{"compound": "HfZrO4", "space_group": "Pc, #7", "system": "manganese incorporated on the hafnium sublattice (MnHf), polar orthorhombic phase, Hf and Zr in alternate (001) planes, charge 0, spin 3/2, about C1 symmetry, nucleus: O with 1 Mn at 2.05 Å, 2 Zr at 2.15 to 2.41 Å and 1 Hf at 2.29 Å, 2.05 Å from the atom with the most spin", "method": "HSE06", "a_iso(¹⁷O) [MHz]": 1.24, "¹⁷O anisotropic hfi parameter (A∥ − a)/2 [MHz]": 2.62, "eQV_zz/h at the ¹⁷O nucleus [MHz]": -3.25, "η": 0.36, "spin density integrated over the atom's Voronoi cell [electrons]": -0.022, "PAW-sphere s spin population of the atom [electrons]": -0.001}
{"compound": "monoclinic HfO2", "space_group": "P21/c, #14", "system": "molybdenum at an interstitial site (Mo_i)", "method": "r2SCAN", "Bader charge on Mo for defect charge state q = -1 [e]": 0.51, "Bader charge on Mo for defect charge state q = -2 [e]": 0.28}
{"compound": "cluster of 2 Mn atoms on the 2×1-reconstructed Si(100) surface with one H adsorbed on each dimer atom", "system": "most stable structure found, including reactions with the surface", "method": "rev-vdW-DF2", "remark": "the same calculation in r2SCAN+rVV10 missed its lab check; an atom lies within the surface; the lowest form lies wholly beneath the top layer; it reacts with the surface, and a lower structure may well be missing", "cluster binding energy per atom vs. separated adatoms on the surface (positive = bound) [eV]": 0.21, "mean adsorption energy per atom relative to free atoms (positive = exothermic) [eV]": 2.25}
{"compound": "reaction NiCp(NO)* → Ni(NO)* + (Cp)* on Al-terminated NiAl(100)", "method": "rev-vdW-DF2", "remark": "this method missed its lab check; an adsorbate's ring lies on the surface, and has nearly left its metal; it probably has a faster way to split; no saddle, and the path may rise further", "barrier along the proposed path, relative to the adsorbed reactant [eV]": 0.28}
{"compound": "hexagonal GaN", "space_group": "P63mc, #186", "system": "cleavage fracture along a (10-10) sheet of H_i defects, wurtzite phase, H areal density 12.09 nm⁻², i.e. 2 per in-plane primitive cell, no net charge, cleavage between atomic layers separated by 1.84 Å, mixed Ga/N termination on each side", "method": "r2SCAN+rVV10 on r2SCAN geometries", "remark": "not checked against measurements; the guests shear the closed cell, which makes the changes in the works too low; the guests' form in the crystal is probably only metastable", "relaxed work of separation W_sep (both surfaces combined) [J m⁻²]": 0.057}
{"compound": "bare Co(0001) surface", "system": "band of the bend of CH bonded to two C (the 2nd highest in wavenumber of 3 such; one mode per cell) at the reacting site after the step aniline → NHPh* + H* (aniline dissociates at a bond to H), A_cell = 0.8 nm²", "method": "PBEsol", "remark": "not checked against measurements; the product may have lower forms", "absolute IR intensity A per cell (E-field perpendicular to the surface) [km/mol]": 0.1}
{"compound": "breakdown of CCHCCH(O)CH2CH2CC already adsorbed on iridium (100) into CCCH2CH2CH(C)O* and CHC*", "method": "rev-vdW-DF2", "remark": "this method missed its lab check", "forward activation barrier from the adsorbed reactant [eV]": 1.43}
{"compound": "4H-SiC", "system": "fluorine-phosphorus pair (FC–PC), 4H polytype, charge +1, spin 1/2, on the quasi-cubic site of C and the quasi-cubic site of C, about C1 symmetry, nucleus: C with 4 Si at 1.88 to 1.89 Å, 4.95 Å from the atom with the most spin", "method": "r2SCAN on HSE06 geometries", "remark": "in a test radical the isotropic part was over 25% off the all-electron value", "isotropic ¹³C hyperfine coupling constant [MHz]": 32.1, "b(¹³C) (where A∥ = a + 2b) [MHz]": 4.15}
{"compound": "bilayer of α-In2Se3-type In2S3 (fourfold side up) on α-In2Se3-type In2S3 (fourfold side down) in AbBcA AcBbA stacking", "system": "at 2 GPa vertical pressure, sites listed from the bottom up, capitals for anions", "method": "LDA", "remark": "not checked against measurements; a layer's own planes slip at some shifts, so it may keep its form only by symmetry", "energy (enthalpy) relative to AbBcA BaCcB stacking [meV per unit cell]": 216.15, "vertical distance between the nearest atomic planes of adjacent layers [Å]": 3.316}
{"compound": "Ti5Si3(0001), Si/Ti-terminated: cyclo[CCHCHCHCH]* → cyclo[CCCHCHCH]* + H*", "method": "harmonic transition-state theory on RPBE//rev-vdW-DF2", "remark": "the program warned about an electronic state", "log10 of the forward rate coefficient in s⁻¹ at 200 °C": 10.1, "log10 of the forward rate coefficient in s⁻¹ at 300 °C": 10.6, "log10 of the forward rate coefficient in s⁻¹ at 400 °C": 10.9, "log10 of the reverse rate coefficient in s⁻¹ per surface site at 300 °C, for unit coverages of the reacting species": -2.7}
{"compound": "β-Si3N4(0001) surface with 6.0 NH2 and 6.0 NH groups per nm²", "system": "W atom (in Cl3H3N2W; bonded to N and 3 Cl, and to N of the surface) of the adsorbed product of the step N-WCl4* + N2H4 → N-WCl3(NHNH2)* + HCl (earlier: WCl5 binds at N-H and loses Cl as HCl), 0.67 nm⁻² coverage", "method": "r2SCAN on r2SCAN+rVV10 geometries", "remark": "the product may have lower forms", "ground-state Bader charge of W [e]": 2.24, "Bader charge of W with the core hole (hole charge included) [e]": 2.02, "ground-state local spin moment of W [μB]": 0.85, "W local spin moment in the core-ionized state [μB]": 0.79, "increase in the adsorbate's Bader electron population with the core hole (an overestimate of the charge transfer)": 0.47}
{"compound": "isolated Mn adatom on Ta(110) under 1.5% biaxial compressive strain", "method": "transition-state theory on r2SCAN+rVV10", "remark": "not checked against measurements", "rate constant k_hop(25 °C) per path, easiest direction [s⁻¹]": 1.3e+08, "rate constant k_hop(100 °C) per path, easiest direction [s⁻¹]": 9.5e+08, "rate constant k_hop(250 °C) per path, easiest direction [s⁻¹]": 9.1e+09, "rate constant k_hop(400 °C) per path, easiest direction [s⁻¹]": 3.2e+10}
{"compound": "alpha-quartz SiO2", "space_group": "P3221, #154", "system": "phosphorus-hydrogen pair (P_Si–H_i), μ_tot(q = +1) = 1 μB, μ_tot(q = 0) = 0 μB, q = +1 in a metastable atomic configuration", "method": "HSE06", "remark": "one charge is never the lowest (negative U)", "mass-weighted structural difference ΔQ = (Σ mi ΔR_i²)^½ between charge states +1 and 0 [amu^½ Å]": 4.33, "largest atom displacement on changing charge state, +1/0 [Å]": 0.79}
{"compound": "reaction MoCp(CO)2(NO)* → MoCp(CO)2* + NO* on Mo(110) precovered with 4.6 NH per nm²", "system": "lateral cell area: 1.75 nm²", "method": "harmonic transition-state theory on r2SCAN+rVV10//rev-vdW-DF2", "remark": "the same calculation in rev-vdW-DF2 missed its lab check on clean surfaces' barriers; the saddle has no imaginary mode on a rigid slab; a lower path, on which other bonds change too, may exist; may be too fast, as any rise to the separated fragments isn't counted", "decadic logarithm of the reactive sticking coefficient at 300 °C in the absence of blocking by the layer": 0.0}
{"compound": "Cl-adsorbed Pd(100) (θ = 13.2 Cl/nm², initially adsorbate-free surface)", "system": "A = 1.21 nm² per surface cell", "method": "r2SCAN+rVV10", "remark": "a rebuilt layer, which a real surface needn't reach; its electronic state is in doubt; r2SCAN+rVV10's magnetism here may be an artefact", "average Bader charge, before surface modification, on surface Pd atoms that receive 1 added Cl [e]": 0.00, "mean QTAIM (Bader) atomic charge of surface Pd in the modified surface, 1 added Cl attached [e]": 0.12, "mean Pd–Pd back-bond length before modification, for back bonds that stay intact, surface Pd bonded to 1 of the added Cl [Å]": 2.746, "mean bond distance from surface Pd carrying 1 added Cl to its back-bonded Pd neighbours, intact bonds, after modification [Å]": 2.762}
{"compound": "alpha-Al2O3", "system": "zinc-zinc pair (ZnAl–ZnAl), charge 0, spin 1, about Ci symmetry, nucleus: O with 3 Al at 1.83 to 1.94 Å and 1 Zn at 1.93 Å, 2.82 Å from the atom with the most spin, mean of 2 alike", "method": "PBEsol on HSE06 geometries", "remark": "HSE06, which gave the structure, may spread the hole too far", "a_iso(¹⁷O) [MHz]": -4.93, "¹⁷O anisotropic hfi parameter (A∥ − a)/2 [MHz]": -7.60, "eQV_zz/h at the ¹⁷O nucleus [MHz]": 2.94, "spin density integrated over the atom's Voronoi cell [electrons]": 0.091}
{"compound": "the gas-phase dissociation Sn(iPr)(NMe2)2⁺ → Sn(iPr)(NMe2) + NMe2⁺ (rearranged)", "method": "ωB97M-V//ωB97X-D3(BJ)", "remark": "not checked against measurements", "dissociation energy at 0 K [eV]": 0.89}
{"compound": "Si3N4 on the polar faces of GaN", "system": "N atom (bonded to 1 H at 1.02 Å and 2 Si at 1.75 to 1.89 Å; 3.5 Å from the defect's centre; 1.9 Å into the amorphous Si3N4 from the interface at the N face (000-1) of GaN) at an N vacancy (charge -1; 5.3 Å into the amorphous Si3N4 from the interface at the N face (000-1) of GaN) in a stack", "method": "PBEsol ΔSCF on HSE06 geometries", "remark": "atoms' shifts narrowly missed their lab check; one small model of the interface; includes this model's interface dipole", "N 1s binding energy shift referenced to the average in the interior of defect-free GaN [eV]": -0.22, "N 1s ΔBE (initial-state part, ref. mean BE inside GaN without the defect) [eV]": -0.87, "core-hole screening term in the nitrogen 1s photoemission shift from the mean line inside the GaN before the defect is introduced [eV]": 0.65}
{"compound": "gaseous YCl3(thf)⁺", "system": "doublet, cation of: trichloro(tetrahydrofuran)yttrium", "method": "ωB97X-D3(BJ)", "widest Cl–Y–O angle [degrees]": 110}
{"compound": "monoclinic InGaZnO4", "space_group": "P2/m, #10", "system": "aluminum-lithium pair (AlGa–LiZn), ordered cations, spin moment of 1 μB in the 0 charge state and 0 μB in the -1 charge state", "method": "DD-r2SCAN", "remark": "the pair isn't bound at some charges; from an extrapolated curve; such barriers missed their lab check, and real ones can be far lower", "Eb (Marcus), electron capture, q = 0 [eV]": 0.59, "classical hole-capture energy barrier from the crossing of the configuration-coordinate curves, initial charge -1 [eV]": 0.00, "Marcus barrier for hole capture in charge state -1 [eV]": 0.00}
{"compound": "amorphous indium gallium oxide with an atomic In:Ga ratio of 2:1", "system": "O atom (bonded to 2 In and 2 Ga; 3.99 Å from the defect) at interstitial H (charge -1; as a hydroxyl; nearest metals In at 2.6 Å, In at 2.6 Å, In at 2.6 Å, Ga at 2.8 Å and In at 2.9 Å)", "method": "LAK on r2SCAN geometries", "remark": "such values missed their lab check; a learned potential made the glass; it may ionize in a larger cell; metals trap two of the electrons, and in HSE06 such forms are almost never as stable as charge +1", "oxygen-17 quadrupolar coupling C_Q [MHz]": 2.28}
{"compound": "Cl-doped wurtzite CdSe (P6₃mc) with 6.25% of the Se sites replaced by Cl (1.1×10²¹ cm⁻³)", "system": "periodically repeated neutral impurity, at the pure host's r2SCAN+rVV10 lattice constants, SOC not included", "method": "TASK on r2SCAN geometries", "remark": "not checked against measurements", "folding-corrected band slope dE/dk at the Fermi surface relative to the undoped band's": 0.97, "spectral weight retained by the unfolded band at EF [%]": 89, "chlorine admixture in the band at the Fermi energy [%]": 4.2, "band weight on replaced host atom (undoped, at FS) [%]": 3.0}
{"compound": "an extra Mo atom in hydrogenated amorphous carbon (a-C:H) with 36% H", "system": "mean over cells' lowest sites", "method": "HSE06 on r2SCAN geometries", "remark": "not checked against measurements; the glass is a bond-switching model; an electronic state is unsure", "charge-state transition level (+1/0) referenced to the VBM [eV]": 0.46}
{"compound": "gaseous CClBrI2", "system": "name: bromochlorodiiodomethane", "method": "binary-encounter-Bethe (BEB) theory on G0W0 levels//ωB97X-D3(BJ)", "remark": "this method missed its lab check", "peak total electron-impact ionisation cross-section [Å²]": 20.4}
{"compound": "monoclinic ZrO2", "system": "beryllium incorporated on the zirconium sublattice (BeZr), M_tot = 1 μ_B at q = -1, M_tot = 0 μ_B at q = -2", "method": "HISS", "remark": "it has rearranged away from the named sites; one charge is never the lowest (negative U); such values missed their lab check", "0 K emission peak width (FWHM) for capture of a CBM electron by the -1 charge state [eV]": 0.65}
{"compound": "Ru(0001), with a quarter layer of O in hcp hollows (2×2)", "system": "surface Ru atom (bonded to H and 9 Ru; 1.2 Å below the adsorbate-free surface's top heavy atom) beside reacted ZnEt2 (split into C2H5Zn (on Ru) and C2H5 (on Ru)), coverage 0.57 per nm²", "method": "RPBE ΔSCF on r2SCAN+rVV10 geometries", "remark": "its lab check passed, but had no case like this; other products may be lower", "Ru 3d5/2 binding energy (referenced to the Fermi level, calibrated to one measured line) [eV]": 279.56, "XPS chemical shift of Ru 3d5/2 from the substrate component [eV]": -0.44}
{"compound": "all-amorphous HfO2-on-InGaZnO4 stack", "system": "O atom (bonded to 1 Ga at 1.83 Å and 2 Zn at 1.91 to 1.97 Å; 4.8 Å from the defect's centre; 1.4 Å into the amorphous InGaZnO4 from the interface) at an O vacancy (charge 0; 2.4 Å into the amorphous InGaZnO4 from the interface) in a stack", "method": "HSE06", "remark": "one small model of the interface; includes a wider rearrangement of the stack; atoms move off their sites", "IAO partial charge on O in the ground state [e]": -1.10}
{"compound": "dissociation of adsorbed Al(CH3)2ClF into Al(CH3)2Cl* and F* on Al-terminated ZrAl3(110) (D0₂₃ structure)", "method": "rev-vdW-DF2", "remark": "this method missed its lab check", "forward activation barrier from the adsorbed reactant [eV]": 0.94}
{"compound": "trigonal V2N", "space_group": "P-31m, #162", "system": "C bound to the V vacancy, C coordinated to 6 V, host N displaced off-site, vacancy formation energy included, C from CH4 releasing H2, removed V referenced to elemental V", "method": "RPBE on rescaled r2SCAN geometries", "remark": "not checked against measurements; a site further from the vacancy may bind it more", "solution energy E_sol excluding zero-point energy [eV]": 3.86, "heat of solution with the ZPE correction calculated in r2SCAN [eV]": 3.34}
{"compound": "Al(CH3)3/Al3Ta(110) (Al termination, N(CH3)2 precoverage 3.6 nm⁻²)", "system": "lateral cell area: 1.4 nm²", "method": "rev-vdW-DF2", "remark": "this method missed its lab check on clean surfaces; it may split as it lands", "adsorbate binding energy (negative = attractive) [eV]": -0.52}
{"compound": "bare Au(111)", "system": "ordered monolayer of the phosphonic acid C7H9O3P (R-PO(OH)2 → RPO3H* + ½ H2, R = benzyl)", "method": "r2SCAN+rVV10 on rev-vdW-DF2 geometries", "remark": "this kind of calculation missed its lab check; without the herringbone reconstruction", "surface coverage that minimizes the energy per molecule (out of 3.43, 3.92 and 4.58) [molecules/nm²]": 3.43}
{"compound": "amorphous indium gallium oxide with an atomic In:Ga ratio of 1:2", "system": "Ga atom (bonded to 4 O; 2.87 Å from the defect) at interstitial H (charge -1; as a hydroxyl; nearest metals Ga at 2.4 Å, In at 2.8 Å, Ga at 2.9 Å, Ga at 3.1 Å and Ga at 3.4 Å)", "method": "HSE06 on r2SCAN geometries", "remark": "such values missed their lab check; a learned potential made the glass; metals trap two of the electrons, and in HSE06 such forms are almost never as stable as charge +1", "C_Q (e²qQ/h) of ⁷¹Ga [MHz]": -22.5}